Within DFT (PBEsol), the (11-20) face of RbScTe2 [R-3m] (10.6 Å thick film) is found to have an E_vac − E_VBM of 4.09 eV.
Within HSE06 hybrid DFT, the (100) face of Ba4SbTe2Br [I4/mmm] (10.3 Å thick film) is found to have an E_vac − E_VBM of 3.49 eV.
The (001) face of TbAgTe2 [P-421m] (9.4 Å thick film) was studied in DFT (PBEsol) (remark: not the ground state), where its E_vac − E_VBM equals 4.96 eV.
The (010) face of Cd2HgSeTe2 [Cm] (9.0 Å thick film) was studied in DFT-LDA, where its E_vac − E_VBM equals 5.47 eV.
Within SCAN, the (11-20) face of Li4SrAs2 [R-3m] (8.7 Å thick film) is found to have an E_vac − E_VBM of 3.87 eV.
Within r2SCAN+D3(BJ)-ATM, the (010) face of ordered Mg0.5Zn0.5S [Pnma] (3.7 Å thick film) (remark: doubtful: the cells may differ in a second way, such as a distortion that only some of them made, so their differences needn't come from the stated change) is found to have an E_vac − E_VBM of 6.72 eV.
Within r2SCAN+rVV10, an atomically thin sheet of mercury selenide (HgSe) [Pnma] (number of layers: 2) is found to have an E_vac − E_VBM of 5.28 eV. When HgSe (F-43m) is measured, the ionisation energy is 5.8 eV (photoelectric threshold).
The (100) face of FrNa2P [Pmmn] (9.9 Å thick film) was studied in DFT (PBEsol), where its E_vac − E_VBM equals 2.81 eV.